Calculations on cyclo-CH(SiI3)CHCHCHCH/CoSi2(110) (Co/Si termination) with r²SCAN+rVV10//rev-vdW-DF2 (remark: the same calculation in rev-vdW-DF2 missed its lab check) yield an adsorption energy (negative if bound) of -2.03 eV and a formation energy (against HI(g), SiH4(g), CH4(g) and H2(g)) of 2.47 eV.
Calculations on W(NtBu)2(NMe2)2 adsorbed on bare Pd(111) (0.61 intact molecules per nm²) with rev-vdW-DF2 (remark: the same calculation in r2SCAN+rVV10 missed its lab check) yield an adsorption energy (negative if bound) of -2.68 eV.
Calculations on Cu(hfac)(vtms) adsorbed on Al-terminated θ-CuAl2(001) precovered with 1.6 hfac per nm² (1.83 nm² cell, hfac: hexafluoroacetylacetonate, vtms: vinyltrimethylsilane, SiC5H12) with r²SCAN+rVV10//rev-vdW-DF2 (remark: the same calculation in rev-vdW-DF2 missed its lab check on clean surfaces; the surface itself rearranges; the layer rearranges into a higher form than its reference, and a lower one may exist) yield an adsorption energy (negative if bound) of -2.90 eV.
With rev-vdW-DF2//r²SCAN+rVV10, we obtain for C2H4 adsorbed on monolayer WSe2 (freestanding) (0.66 intact molecules per nm²) (remark: not checked against measurements) an adsorption energy (negative if bound) of -0.18 eV.
With RPBE-D3//r²SCAN+rVV10, we obtain for EtSH adsorbed on chlorinated α-Al2O3(0001), with 5.1 terminal Cl and 5.1 bridging OH per nm² (0.73 intact molecules per nm²) (remark: not checked against measurements) an adsorption energy (negative if bound) of -0.54 eV.
Calculations on SiH3(NiPr2) on Ge(100)(2×1) with a single OH and a single H on each dimer, the OH groups aligned on one side of the row (0.78 intact molecules per nm²) with HSE06-D3//r²SCAN+rVV10 (remark: not checked against measurements; at best metastable, as a reacted form is lower in r2SCAN+rVV10) yield an adsorption energy (negative if bound) of -0.75 eV.
Calculations on CoCp(CO)2 adsorbed on Si(110), with one H on each top Si atom (coverage 0.80 per nm², intact) with ωB97M-V//r²SCAN+rVV10 (remark: not checked against measurements) yield an adsorption energy (negative if bound) of -0.49 eV.
With RPBE//rev-vdW-DF2, we obtain for Ni(dmap)2 adsorbed on Ni/Si-terminated NiSi(111) (dmap: 1-dimethylamino-2-propoxide) (remark: the same calculation in rev-vdW-DF2 missed its lab check; some starts fell apart, so it may be short-lived) an adsorption energy (negative if bound) of -2.73 eV and a formation energy (against Ni(s), CH4(g), H2O(g), NH3(g) and H2(g)) of 9.85 eV.
Calculations on OH adsorbed on fluorinated bixbyite In2O3(111), with 10.1 F per nm² (coverage 0.56 per nm², intact) with rev-vdW-DF2//r²SCAN+rVV10 (remark: not checked against measurements; one of several forms of this termination; a bond of the surface opens) yield an adsorption energy (negative if bound) of -1.09 eV.
Calculations on CO on GaN(0001) with one in four top Ga atoms left bare and the other three H-capped (0.95 intact molecules per nm²) with HSE06-D3//r²SCAN+rVV10 (remark: not checked against measurements; the slab has an unscreened polarization field) yield an adsorption energy (negative if bound) of -0.79 eV.
With rev-vdW-DF2, we obtain for Ti(N(CH3)2)4 adsorbed on Si-terminated C54-TiSi2(111) precovered with 3.9 N(CH3)2 per nm² (slab cell with a surface area of 1.82 nm²) (remark: this method missed its lab check on clean surfaces; the search may have missed a lower arrangement of the layer) an adsorption energy (negative if bound) of -0.59 eV.
Calculations on CH3 on Ir(111) with 2.9 preadsorbed PF3 per nm² (slab cell with a surface area of 1.03 nm²) with optB88-vdW//rev-vdW-DF2 (remark: the same calculation in rev-vdW-DF2 missed its lab check on clean surfaces) yield an adsorption energy (negative if bound) of -2.27 eV and a change in adsorption energy from the clean surface (positive if weaker) of -0.08 eV.
Calculations on ZrCl4 on the clean diamond(100)-(2×1) surface with symmetric dimers (0.99 intact molecules per nm²) with r²SCAN+rVV10 (remark: this method missed its lab check; partly dissociated, with a bond stretched by over 18%) yield an adsorption energy (negative if bound) of -1.68 eV.
With RPBE//rev-vdW-DF2, we obtain for SiH(CH3)3 adsorbed on Mo(110) precovered with 10.7 Si per nm² (1.12 nm² cell) (remark: the same calculation in rev-vdW-DF2 missed its lab check on clean surfaces) an adsorption energy (negative if bound) of 0.24 eV.
Calculations on adsorbed CO on the mixed Ru/Si-terminated (110) surface of CsCl-type RuSi with a precoverage of 14.4 Si atoms per nm² (slab cell with a surface area of 0.97 nm²) with rev-vdW-DF2 (remark: this method missed its lab check on clean surfaces; an adsorbed state may be short-lived) yield an adsorption energy (negative if bound) of -0.54 eV and a change in adsorption energy from the clean surface (positive if weaker) of 1.23 eV.
Calculations on the SiH3N(C(CH3)(NCH(CH3)2))(CH(CH3)2)/Cu(111) adsorption system with optB88-vdW//rev-vdW-DF2 (remark: the same calculation in rev-vdW-DF2 missed its lab check; a lower, chelated state may have been missed) yield an adsorption energy (negative if bound) of -0.89 eV and a formation energy (against CH4(g), NH3(g), SiH4(g) and H2(g)) of 5.47 eV.
Calculations on CH3 adsorbed on Ru(0001) precovered with 3.1 Me-amd per nm² (1.59 nm² cell, Me-amd: N,N'-dimethylacetamidinate) with optB88-vdW//rev-vdW-DF2 (remark: the same calculation in rev-vdW-DF2 missed its lab check on clean surfaces) yield an adsorption energy (negative if bound) of -1.72 eV.
Calculations on adsorbed CH3CO2H on the bare (110) facet of IrO2 (0.83 intact molecules per nm²) with vdW-DF2 (remark: the same calculation in r2SCAN+rVV10 missed its lab check; the thin slab distorts; at best metastable, as a reacted form is lower in r2SCAN+rVV10) yield an adsorption energy (negative if bound) of -1.57 eV.
Calculations on HBr adsorbed on a bare anatase TiO2(001) slab (0.78 intact molecules per nm²) with HSE06-D3//r²SCAN+rVV10 (remark: not checked against measurements; the real surface's reconstruction is left out; the surface is metastable, as it has a lower form; at best metastable, as a reacted form is lower in r2SCAN+rVV10; a bond of the surface opens) yield an adsorption energy (negative if bound) of -0.69 eV.
With rev-vdW-DF2, we obtain for NH2 adsorbed on bare tetragonal W2N(001), of the β-Mo2N type (coverage 0.68 per nm², intact) (remark: the same calculation in r2SCAN+rVV10 missed its lab check; the surface is metastable, as it has a lower form) an adsorption energy (negative if bound) of -3.89 eV.
Calculations on AlH3(N(CH3)3) adsorbed on Rh(111) precovered with 1.9 acac per nm² (1.57 nm² cell, acac: acetylacetonate) with rev-vdW-DF2 (remark: this method missed its lab check on clean surfaces; it may split as it lands) yield an adsorption energy (negative if bound) of -3.67 eV.
Calculations on H2 adsorbed on Si-terminated tetragonal WSi2(112) precovered with 9.6 N per nm² (1.24 nm² cell) with optB88-vdW//rev-vdW-DF2 (remark: the same calculation in rev-vdW-DF2 missed its lab check on clean surfaces; the surface itself rearranges; the layer rearranges into a lower form than its reference; may include a further rebuilding of the surface) yield an adsorption energy (negative if bound) of -0.12 eV and a change in adsorption energy from the clean surface (positive if weaker) of -0.04 eV.
With rev-vdW-DF2, we obtain for adsorbed B2H6 on bare Al(111) (0.91 intact molecules per nm²) (remark: the same calculation in r2SCAN+rVV10 missed its lab check) an adsorption energy (negative if bound) of -0.23 eV.
With RPBE//rev-vdW-DF2, we obtain for HiPr-amd adsorbed on Al-terminated NiAl(100) (HiPr-amd: N,N'-diisopropylacetamidine) (remark: the same calculation in rev-vdW-DF2 missed its lab check) an adsorption energy (negative if bound) of -0.77 eV and a formation energy (against CH4(g), NH3(g) and H2(g)) of 7.48 eV.